{"formula": "Hf5Sn4", "sg": "P63/mcm", "xc": "r²SCAN", "interband ε2 at 0.5 eV": 40, "interband ε2 at 0.75 eV": 29, "interband ε2 at 1 eV": 29, "interband ε2 at 1.25 eV": 24, "interband ε2 at 1.5 eV": 20, "interband ε2 at 2 eV": 20}
{"formula": "Mg14NiSn", "sg": "P-6m2", "xc": "r²SCAN", "interband ε2 at 0.5 eV": 149, "interband ε2 at 0.75 eV": 87, "interband ε2 at 1 eV": 65, "interband ε2 at 1.25 eV": 54, "interband ε2 at 1.5 eV": 44, "interband ε2 at 2 eV": 21}
{"formula": "NbRhRuSc", "sg": "F-43m", "xc": "r²SCAN", "interband ε2 at 0.5 eV": 91, "interband ε2 at 0.75 eV": 48, "interband ε2 at 1 eV": 35, "interband ε2 at 1.25 eV": 27, "interband ε2 at 1.5 eV": 28, "interband ε2 at 2 eV": 18}
{"formula": "PdPtSe2", "sg": "P-4m2", "xc": "r²SCAN", "interband ε2 at 0.5 eV": 1.8, "interband ε2 at 0.75 eV": 1.4, "interband ε2 at 1 eV": 3.5, "interband ε2 at 1.25 eV": 6.7, "interband ε2 at 1.5 eV": 11, "interband ε2 at 2 eV": 18}
{"formula": "Ga5HfSc4", "sg": "P4/mmm", "xc": "r²SCAN", "interband ε2 at 3 eV": 17, "interband ε2 at 5 eV": 12}
{"formula": "Rh2Te", "sg": "P-62m", "xc": "r²SCAN", "interband ε2 at 0.5 eV": 33, "interband ε2 at 0.75 eV": 29, "interband ε2 at 1 eV": 26, "interband ε2 at 1.25 eV": 30, "interband ε2 at 1.5 eV": 38, "interband ε2 at 2 eV": 20}
{"formula": "BRuY", "sg": "P-6m2", "xc": "r²SCAN", "interband ε2 at 0.5 eV": 55, "interband ε2 at 0.75 eV": 76, "interband ε2 at 1 eV": 33, "interband ε2 at 1.25 eV": 22, "interband ε2 at 1.5 eV": 20, "interband ε2 at 2 eV": 24}
{"formula": "GaMg2SiSr", "sg": "I4mm", "xc": "r²SCAN", "interband ε2 at 3 eV": 13, "interband ε2 at 5 eV": 5.3}